Calculated properties

compound  symmetry  case  functional  remark  result
CdZnTeSe  I2₁2₁2₁, no. 24  -  r2SCAN+rVV10  -  E_form -0.63 eV/atom
Fe(TeO₃)F  P2₁/c, no. 14  absolute temperature 600 K  r2SCAN+U  -  cutoff frequency for 50% of the phonon heat transport in 100 nm grains 61 cm-1; cutoff frequency for 90% of the phonon heat transport in 100 nm grains 236 cm-1
BaAu2SnSeS3  P1  -  r2SCAN+rVV10  -  distance between the nearest gold and sulfur atoms 2.32 Å; distance between the nearest tin and sulfur atoms 2.43 Å; distance between the nearest gold and selenium atoms 2.44 Å; distance between the nearest barium and sulfur atoms 3.28 Å
BaLa₂PtO₅  P4/mbm, no. 127  -  DFT (r2SCAN)  -  single-axis rms displacement u_rms (Ba, 298 K) 0.103 Å; single-axis rms displacement u_rms (La, 298 K) 0.071 Å; single-axis rms displacement u_rms (Pt, 298 K) 0.063 Å; single-axis rms displacement u_rms (O, 298 K) 0.100 Å
Cd(OH)₂  P-3m1, no. 164  -  r2SCAN+rVV10 and r2SCAN  -  wavenumber ν̃ of the most intense IR line 424 cm-1; absolute infrared intensity of the most intense band 833 km/mol; total IR intensity 1779 km/mol; max. polar LO freq. 3776 cm-1
Ba₆N₃HCl₂  P-3m1, no. 164  -  r2SCAN+rVV10  -  average on-site force constant of Ba 75 N/m; average on-site force constant of N 54 N/m; average on-site force constant of H 21 N/m; average on-site force constant of Cl 37 N/m
TiSn3O8  Immm  -  DFT (r2SCAN)  -  specific heat capacity at room temperature 0.421 kJ/(kg K)
NbO₂  C2/m, no. 12  -  r2SCAN+SOC  The undoped crystal's own electrons and holes change the coefficient by 10 μV/K or more up to 10²¹ per cm³ at 300 K, up to 10²¹ at 600 K and up to 10²¹ at 900 K, and the second set's often at heavier doping and lower temperature too. Those values, of which some even have their sign reversed, hang on the overlap, and on giving electrons and holes the same relaxation time. r2SCAN can close a real gap. HSE06 gives these bands a gap of 0.33 eV  undoped Seebeck coefficient at room temperature in the density-of-states scattering model -70 uV/K; undoped Seebeck coefficient at 600 K in the density-of-states scattering model -80 uV/K; undoped Seebeck coefficient at 900 K in the density-of-states scattering model -81 uV/K
La₅AgS₈  I-4, no. 82  -  DFT (r2SCAN)  -  phonon frequency ω of the mode with the highest Raman intensity 241 cm-1; area percentage of the strongest Raman peak 18; absolute Raman efficiency of the dominant peak 290 ×10⁻⁹ per cm per sr; Raman efficiency summed over all modes 1600 ×10⁻⁹ per cm per sr; mean optical dielectric constant 7.36
Mn(AsF6)2  I-42d  -  r2SCAN+U  -  isochoric specific heat capacity (298 K) 0.670 kJ/(kg K)
Ca₂ZnWN₄  Pmn2₁, no. 31  -  DFT (r2SCAN)  signs depend on the cell's orientation  lattice-mediated part of the Pockels coefficient r33 1.05 pm/V; lattice-mediated part of the Pockels coefficient r23 -0.35 pm/V; lattice-mediated part of the Pockels coefficient r42 -0.02 pm/V; lattice-mediated part of the Pockels coefficient r13 -0.13 pm/V; lattice-mediated part of the Pockels coefficient r51 -0.06 pm/V
Pb6Se5  C2/m  -  r2SCAN+SOC  The undoped crystal's own electrons and holes change the coefficient by 10 μV/K or more up to 10²⁰ per cm³ at 300 K, up to 10²¹ at 600 K and up to 10²¹ at 900 K, and the second set's often at heavier doping and lower temperature too. Those values, of which some even have their sign reversed, hang on the overlap, and on giving electrons and holes the same relaxation time. r2SCAN can close a real gap. HSE06 gives these bands no gap  electrical conductivity divided by relaxation time (undoped, third-best conducting axis, 300 K) 37 ×10¹⁸ per Ω m s; electrical conductivity divided by relaxation time (undoped, third-best conducting axis, 600 K) 42 ×10¹⁸ per Ω m s; electrical conductivity divided by relaxation time (undoped, third-best conducting axis, 900 K) 48 ×10¹⁸ per Ω m s